crystal	space group	functional	calculated E$_{g}$^dir − E$_{g}$ (DD-RSH-CAM) [eV]
tetragonal H$_{2}$S$_{3}$Si$_{2}$	P-42$_{1}$c, #114	DD-RSH-CAM	0.00
triclinic Al$_{3}$Ca$_{3}$N$_{5}$	P-1, #2	DD-RSH-CAM	0.16
orthorhombic CNNaS	Pnma, #62	DD-RSH-CAM	0.00
tetragonal CaF$_{8}$LiPa	I-4, #82	DD-RSH-CAM with spin-orbit coupling	0.01
LiTaO2	P63/mmc	DD-RSH-CAM with spin-orbit coupling	0.00
clinopyroxene CaMgO$_{6}$Si$_{2}$	-	DD-RSH-CAM	0.00
orthorhombic BClN$_{2}$Sr$_{2}$	Pnma, #62	DD-RSH-CAM with spin-orbit coupling	0.18
zincblende MgSe	-	DD-RSH-CAM with spin-orbit coupling	0.00
ZrMoO5	C2/c	DD-RSH-CAM with spin-orbit coupling	0.03
orthorhombic AsInSe	Pbam, #55	DD-RSH-CAM with spin-orbit coupling	0.09
monoclinic GeSe$_{6}$Si$_{2}$	C2/c, #15	DD-RSH-CAM with spin-orbit coupling	0.00
scheelite-type BaMoO$_{4}$	I4$_{1}$/a, #88	DD-RSH-CAM with spin-orbit coupling	0.00
monoclinic BrCl$_{2}$Si	P2$_{1}$/c, #14	DD-RSH-CAM with spin-orbit coupling	0.02
triclinic Lu$_{4}$O$_{12}$Zr$_{3}$	P-1, #2	DD-RSH-CAM with spin-orbit coupling	0.10
orthorhombic Ag$_{3}$PS$_{4}$	Pmn2$_{1}$, #31	DD-RSH-CAM with spin-orbit coupling	0.00